Bi2 F4 S1 in No. 136 by r²SCAN -> mean Bader basin volume (Bi) 16.7 Å³, mean Bader basin volume (S) 23.7 Å³, mean Bader basin volume (F) 11.7 Å³
Sc4IrCu3 in R-3m by r²SCAN -> mean Bader basin volume (Sc) 11.0 Å³, mean Bader basin volume (Ir) 28.5 Å³, mean Bader basin volume (Cu) 20.8 Å³
O5 Ru1 Sr2 in No. 62 by r²SCAN -> mean Bader basin volume (Sr) 16.0 Å³, mean Bader basin volume (Ru) 9.2 Å³, mean Bader basin volume (O) 13.0 Å³
C16H14N2O10 in P-1 by r2SCAN+rVV10 -> mean Bader basin volume (C) 9.0 Å³, mean Bader basin volume (H) 3.4 Å³, mean Bader basin volume (O) 16.4 Å³, mean Bader basin volume (N) 14.9 Å³
Ga3 La5 in No. 140 by r²SCAN -> mean Bader basin volume (La) 27.6 Å³, mean Bader basin volume (Ga) 33.2 Å³
La2 Pt2 Zn3 in No. 12 by r²SCAN -> mean Bader basin volume (La) 22.3 Å³, mean Bader basin volume (Pt) 25.1 Å³, mean Bader basin volume (Zn) 16.8 Å³
V4Mo3Ir in P4/mmm by r²SCAN -> mean Bader basin volume (V) 10.1 Å³, mean Bader basin volume (Mo) 17.0 Å³, mean Bader basin volume (Ir) 21.4 Å³
SrCaFeNbO6 in F-43m by r2SCAN+U -> mean Bader basin volume (Sr) 15.9 Å³, mean Bader basin volume (Ca) 12.9 Å³, mean Bader basin volume (Fe) 7.1 Å³, mean Bader basin volume (Nb) 8.5 Å³, mean Bader basin volume (O) 13.2 Å³
Ca3Ni2Zn4 in C2/m by r²SCAN -> mean Bader basin volume (Ca) 14.5 Å³, mean Bader basin volume (Ni) 19.8 Å³, mean Bader basin volume (Zn) 23.7 Å³
B2 Se4 Sr1 in No. 9 by r²SCAN -> mean Bader basin volume (Sr) 21.7 Å³, mean Bader basin volume (B) 7.0 Å³, mean Bader basin volume (Se) 32.4 Å³
MgAg3Ga2 in Cmmm by r²SCAN -> mean Bader basin volume (Mg) 6.1 Å³, mean Bader basin volume (Ag) 20.3 Å³, mean Bader basin volume (Ga) 18.1 Å³
Hf1 I6 K2 O18 in No. 148 by r²SCAN -> mean Bader basin volume (K) 20.0 Å³, mean Bader basin volume (Hf) 9.9 Å³, mean Bader basin volume (I) 16.7 Å³, mean Bader basin volume (O) 15.7 Å³